First-principles data

Task: estimate the DFT (LDA) result for BaSr3Bi2S in I4mm.
Answer: hole effective mass m_h* harmonically averaged over directions 0.213 m0

Task: estimate the DFT-r2SCAN result for Co4Zn4Sn2SiGe in Imm2.
Answer: formation enthalpy 0.01 eV per atom

Task: estimate the r2SCAN+rVV10 result for Re6Cl17F in Cm.
Answer: calculated max. energy gap near E_F 0.995 eV and calculated highest occupied to lowest unoccupied eigenvalue gap 0.995 eV

Task: estimate the PBEsol+DMFT result for Ti substituting for Mn in BaSrMn2O5 in P4/mmm (1 in 8) (remark: not the ground state).
Answer: maximum dynamically screened moment of a d shell in the paramagnetic state 4.582 Bohr magnetons and highest instantaneous on-site magnetic moment of the d electrons 4.629 Bohr magnetons

Task: estimate the SOGGA result for TmS in Fm-3m.
Answer: formation enthalpy -2.24 eV per atom

Task: estimate the DFT-r2SCAN result for Ga substituting for Pt (site 3 of 3) in Pt5Au in P4/mmm (1 in 20).
Answer: lattice constant a 2.807 Å, unit-cell parameter c 11.88 Å, mean distance between the dopant and its 12 nearest neighbours 2.759 Å and relative change in volume per atom -0.337 %

Task: estimate the r2SCAN+rVV10 result for La2Ni3AlGe4 in P-4m2.
Answer: formation enthalpy -0.73 eV per atom

Q: What does MACE-MPA-0 (machine-learned potential) give for CoIn2 in I4/mcm (remark: without LO-TO splitting)?
A: The highest-frequency Γ mode without LO–TO splitting is 194 1/cm.

Task: estimate the HSE06+D3 result for a 2D sheet of NiO2 in R-3m (number of layers: 4).
Answer: mean NN distance 1.846 Å, geometric thickness (center to center of the outermost atoms) 15.67 Å and mean interlayer distance 4.600 Å

Task: estimate the r2SCAN+rVV10 result for a neutral iron vacancy (site 2 of 2) in Fe6AlGe in P-6m2 (24-atom host supercell).
Answer: average DOS within approximately ±0.4 eV of the Fermi level 0.579 states/eV per atom, spin polarisation near the Fermi level -39.43 %, total magnetic moment per cell 42.97 Bohr magnetons and max. atomic spin moment m_s 2.722 Bohr magnetons

Q: What does r2SCAN+D4 give for Cd4ZnSeTe4 in Cm (remark: doubtful: it includes the strain energy of another functional's geometry)?
A: The formation enthalpy is -0.57 eV per atom.

Task: estimate the DFT-HSE06 result for a (001)-oriented film of WCr (~13 Å slab cut parallel to {110} of the cubic parent structure, with V occupying the outermost Cr sites).
Answer: calculated band gap 0.00 eV

Q: What does DFT-r2SCAN give for Rh2Pt4In7Sn in Pm?
A: The average distance from Sn to its 6 nearest neighbors is 2.816 Å and the average distance from In to its 6 nearest neighbors is 2.806 Å.

Q: What does DFT-HSE06 give for the (001) surface of Ni3P in Cmcm (16.4 Å film) (remark: doubtful: it includes the strain energy of another functional's geometry)?
A: The surface formation energy is 2.00 J/m^2.

Task: estimate the DFT-r2SCAN result for La5RuTe4 in I4/m.
Answer: volume 33.6 Å³ per atom

In the lab, Cu2O (Cu2O type, Pn-3m) shows a formation enthalpy of -167 kJ/mol, or -0.577 eV/atom (298 K).
Task: estimate the DFT-PBEsol result for Cu2O in P43212.
Answer: formation enthalpy -0.23 eV per atom

Task: estimate the DFT-PBEsol result for BaAu3Si in R3m.
Answer: formation enthalpy -0.56 eV per atom

Q: What does rVV10 give for a sheet of InSiTe3 in C2/m (2 layers)?
A: The E_vac − E_CBM is 4.78 eV.

Task: estimate the DFT-r2SCAN result for a zinc atom occupying an aluminum lattice site (11-fold site) in MgPtAl5 in P4/mmm (substituted fraction x = 1/20).
Answer: lattice constant a 4.230 Å, unit-cell parameter c 6.734 Å, mean distance between the dopant and its 11 nearest neighbours 2.842 Å and relative change in volume per atom -0.287 %

Q: What does r2SCAN-L give for a neutral copper vacancy in ZrCu4Zn in F-43m (24 atoms per supercell, pure elements as reference) (remark: doubtful: it includes the strain energy of another functional's geometry)?
A: The ΔE_f is 1.01 eV.

Task: estimate the PBEsol+U result for a (110)-oriented V2AgO6 surface in P-1 (film 9.9 angstroms in thickness).
Answer: E_vac − E_VBM 6.60 eV

Q: What does rVV10 give for W2Te5Se in P1?
A: The formation enthalpy is 0.09 eV per atom.

Task: estimate the SG4 result for Sr4YPt4 in C2/m.
Answer: calculated band gap 0.00 eV

Task: estimate the PBEsol+DMFT result for Sr2CrNbO6 in C2/m (remark: not the ground state).
Answer: maximum dynamically screened moment of a d shell in the paramagnetic state 2.873 Bohr magnetons and highest instantaneous on-site magnetic moment of the d electrons 3.035 Bohr magnetons

Task: estimate the SCAN+rVV10 result for a zinc atom occupying a thallium lattice site (next to 2 At and 4 Br) in Tl4Br3At in Cmmm (substituted fraction x = 1/16).
Answer: total magnetic moment per cell 1.001 Bohr magnetons and max. atomic spin moment m_s 0.346 Bohr magnetons

Q: What does DFT-HSE06 give for the neutral bismuth self-interstitial in La6GeBi2Te3 in C2/m (36 atoms per supercell, pure elements as reference) (remark: doubtful: it includes the strain energy of another functional's geometry)?
A: The ΔE_f is 1.85 eV.

Q: What does DFT-HSE06 give for the (311) surface of Au3Cu in Pm-3m (4.8 Å film)?
A: The work function φ is 4.96 eV.

Q: What does DFT-HSE06 give for a (110)-oriented Mn2IrSi surface in F-43m (film 6.1 angstroms in thickness) (remark: doubtful)?
A: The work function φ is 4.65 eV.

Q: What does DFT-HSE06 give for a palladium atom occupying a platinum lattice site (next to 8 Ag and 4 Pt) in Pt5Ag6 in Cm (substituted fraction x = 1/15)?
A: The average DOS within approximately ±0.4 eV of the Fermi level is 0.351 states/eV per atom.

Task: estimate the DFT-HSE06 result for a neutral hydrogen vacancy (site 2 of 2) in HfSeH2 in R3m (32-atom host supercell) (remark: doubtful).
Answer: total magnetic moment per cell 0.500 Bohr magnetons and max. atomic spin moment m_s 0.084 Bohr magnetons

Q: What does DFT-r2SCAN give for ScZrRu2 in Fm-3m?
A: The average DOS within approximately ±0.2 eV of the Fermi level is 0.409 states/eV per atom and the average v_F is 7.080 10⁵ m/s.

Task: estimate the DFT-PBEsol result for the (100) surface of Hf2Al in I4/mcm (16.9 Å film).
Answer: work function φ 3.44 eV